Calculated properties

Cu (space group Fm-3m), cleavage through a sheet of In on Cu sites in the (100) plane, 3.92 In per nm² or 1 per 4 primitive cells of the plane, neutral cell, cut between atomic planes 1.79 Å apart
functional: PBEsol on rescaled r2SCAN geometries
remark: the same calculation in r2SCAN missed its lab check
change in relaxed ideal work of fracture per In atom (energy at the new surface minus that in the bulk, negative if embrittling): -1.21 eV
relative change in relaxed cleavage energy compared with the pristine crystal: -20.9 %

hydroxylated monoclinic ZrO2(001), with 7.5 bridging OH per nm², reaction O-Hf(C5H5)(NMe2)2* + H2O → O-Hf(C5H5)(NMe2)(OH)* + HNMe2 (co-reactant's ligand exchange; following O-H* + HfCp(NMe2)3 → O-Hf(C5H5)(NMe2)2* + HNMe2; the grafted Hf is bonded to two O and one OH of the surface), 1.07 nm² cell
functional: RPBE//r2SCAN+rVV10
remark: r2SCAN+rVV10 missed its lab check on barriers; a higher saddle may lie on the way; the barrier may be largely the molecule's release from another site; the saddle may be that of another motion
reaction barrier, largest energy increase from a minimum to a saddle: 0.83 eV
ETS − E(separated reactants): 0.62 eV
E_rev‡, largest minimum-to-saddle rise: 0.55 eV

uncovered (111) face of In2O3 in its bixbyite form, surface O atom (bonded to In, and to W of the adsorbate; 1.0 Å above the adsorbate-free surface's top heavy atom) beside reacted WF6 (split into F5W (on In and O) and F (on In)), at a coverage of 0.56/nm²
functional: r2SCAN ΔSCF on r2SCAN+rVV10 geometries
remark: its lab check passed, but had no case like this; other products may be lower; less sure, as electrons probably drifted into a level that the hole pulls down
O 1s binding energy (referenced to the vacuum level of the adsorbate-free surface, calibrated to one measured line): 537.05 eV
O 1s CLS relative to the substrate component: 2.11 eV
final-state term of ΔEB(O 1s) relative to the substrate peak: 0.65 eV

amorphous phase of As2Se3, reaction Se-Se + HF → Se-F + H-Se of one molecule with one Se-Se bond, at one 2.33 Å bond picked as typical, with the attacked Se bonded to 1 Se and 1 As, and the leaving Se to 1 Se and 1 As at an angle of 103° to the bond, before the molecule comes
functional: r2SCAN+rVV10
remark: a learned potential made the glass
attacked-Se Bader charge: -0.19 e
Bader charge on the leaving Se atom: -0.14 e

alpha-alumina, pair made of a Hf-on-Al substitution and a vacancy on the Al sublattice, charge -1, spin 1/2, about C1 symmetry, nucleus: O with 3 Al at 1.87 to 1.99 Å, with the most spin
functional: HSE
isotropic ¹⁷O HFCC: -53.5 MHz
¹⁷O anisotropic hfi parameter (A∥ − a)/2: -124 MHz
e²qQ/h for ¹⁷O: -13.1 MHz
ηQ: 0.21
atomic spin population (Voronoi partitioning): 0.803 electrons
integrated s spin density inside the atomic PAW sphere: 0.013 electrons

non-crystalline Ga-Zn oxide of metal composition Ga:Zn = 1:2, Zn atom (bonded to 3 O; to 4 O without the defect; 2.47 Å from the defect) at an O vacancy (charge +2; the missing O was bonded to 4 Zn; nearest metals Zn at 2.4 Å, Zn at 2.5 Å, Zn at 2.7 Å, Zn at 2.8 Å and Zn at 3.2 Å)
functional: r²SCAN
remark: such values missed their lab check; a learned potential made the glass
electric quadrupole interaction constant C_Q(⁶⁷Zn): 48.7 MHz
asymmetry parameter η of the electric field gradient tensor: 0.68

Au (gold) (space group Fm-3m, cubic), free-standing wire, 2.05 nm across and running along [110],, 55 atoms per unit cell
functional: RPBE on rescaled r2SCAN geometries
remark: this method missed its lab check on elements' work functions
work function: 4.91 eV

Nb2N (space group P-31m), Sb on N's site, the lowest of the inequivalent sites, rich limits set by the pure elements or spontaneous vacancies, ignoring other compounds
functional: r²SCAN
remark: not checked against measurements
heat of solution of bulk antimony at the Nb-rich limit: 5.54 eV
heat of solution of bulk antimony at the N-rich limit: 8.70 eV